Within transition-state theory on optB88-vdW//r2SCAN+rVV10 (no better than guessing on published processes), the initial uptake of (ethylcyclopentadienyl)(pyrrolyl)ruthenium after the inhibitor (dimethylamino)trimethylsilane (100 Pa; a full layer wherever it stays) on bare Ru(0001) vs. methylated amorphous SiO2 standing in for SiOCH, σ(Si-CH3) = 2.8 nm⁻², σ(OH) = 1.4 nm⁻² (precursor at 10 Pa) (remark: r2SCAN+rVV10 missed its lab check on sticking probabilities; first steps on ideal surfaces, not a film's selectivity; one patch of a glass that a learned potential made; the limits are for a further step that takes 1 s or no time; the slab may have a lower form; this approach missed its lab check on selectivity; uptake on Ru(0001) is rough; uptake on SiOCH is rough) is found to have a lower bound on log10 of the ratio of uptake rates, Ru(0001) to SiOCH, at 150 °C of 11.7, a lower bound on log10 of the ratio of uptake rates, Ru(0001) to SiOCH, at 250 °C of 8.4, a lower bound on log10 of the ratio of uptake rates, Ru(0001) to SiOCH, at 350 °C of 6.2, an upper bound for the uptake rate on Ru(0001) relative to that on SiOCH, as log10, at 150 °C of 13.1, an upper bound for the uptake rate on Ru(0001) relative to that on SiOCH, as log10, at 250 °C of 9.6 and an upper bound for the uptake rate on Ru(0001) relative to that on SiOCH, as log10, at 350 °C of 7.3.